When Cu$_2$CdSnTeSe$_3$ (Cm) is calculated with DFT (r2SCAN), the computed energy gap is 0.00 eV. When Cu2CdGeTe2S2 (C2) is calculated with B3LYP, the computed energy gap is 1.17 eV. We ran hybrid DFT (HSE06) on Pr$_3$O$_4$Br (Cmcm) (remark: 4f levels left out) and found that its computed energy gap is 5.25 eV. When ordered Cd$_{0.5}$Zn$_{0.5}$Te (R3m) is calculated with hybrid DFT (HSE06), the computed energy gap is 1.66 eV. When BaSbTe$_3$ (P2$_1$2$_1$2$_1$) is calculated with hybrid DFT (HSE06), the computed energy gap is 0.89 eV. When Bi3SbTe6 (R3m) is calculated with r²SCAN+rVV10, the computed energy gap is 0.57 eV. When α-MnS (Fm$\bar{3}$m) is calculated with hybrid DFT (HSE06), the computed energy gap is 2.87 eV. When Ag$_2$ZnIn$_2$S$_5$ (silver zinc indium sulfide) (Cm) is calculated with hybrid DFT (HSE06), the computed energy gap is 1.27 eV. When Li$_2$EuSiSe$_4$ (I$\bar{4}$2m) is calculated with hybrid DFT (HSE06), the computed energy gap is 2.49 eV. We ran r²SCAN+rVV10 on Ag$_3$CuCl$_4$ (silver copper chloride) (Pmn2$_1$) and found that its computed energy gap is 0.75 eV. When Rh$_2$Sn$_3$S$_3$ (rhodium tin sulfide) (R$\bar{3}$) is calculated with DFT (r2SCAN), the computed energy gap is 0.67 eV. We ran GW (G₀W₀@r²SCAN) on Ag$_2$ZnGeTe$_4$ (I$\bar{4}$) (start: r²SCAN) and found that its computed energy gap is 0.85 eV. We ran DFT (r2SCAN) on ScMgMo (P4/nmm) and found that its computed energy gap is 0.00 eV. We ran hybrid DFT (HSE06) on Sr$_2$La$_2$MgSn$_3$O$_{12}$ (P1) and found that its computed energy gap is 4.43 eV. When LaAuO2 (R-3m) is calculated with hybrid DFT (HSE06), the computed energy gap is 3.76 eV. When Mg2In2S5 (P-3m1) is calculated with hybrid DFT (HSE06), the computed energy gap is 2.09 eV. When alpha-Zn$_3$(PO$_4$)$_2$ is calculated with hybrid DFT (HSE06), the computed energy gap is 5.52 eV. When Ca$_3$PbS$_4$ (calcium lead sulfide) (Pmmm) is calculated with DD-RSH-CAM with spin-orbit coupling, the computed energy gap is 2.40 eV. Measurements on BaTiO3 (tetragonal, P4mm) find a band gap of 3.26 eV (298 K). We ran TASK on 6H-BaTiO$_3$ and found that its computed energy gap is 2.65 eV. When Mg4Te3Se (Pmn21) is calculated with an optimally tuned hybrid with spin-orbit coupling, the computed energy gap is 3.93 eV. When Rb$_2$HgSnS$_4$ (rubidium mercury tin sulfide) (C2) is calculated with DD-RSH-CAM with spin-orbit coupling, the computed energy gap is 3.70 eV. We ran DD-RSH-CAM with spin-orbit coupling on SrCa(O2)2 (C2) and found that its computed energy gap is 7.53 eV. When Ag$_2$TeF$_6$ (P4$_2$/mnm) is calculated with r²SCAN0, the computed energy gap is 5.01 eV. We ran hybrid DFT (HSE06) on Bi3(TeO6)(BO3) (P63) and found that its computed energy gap is 4.12 eV.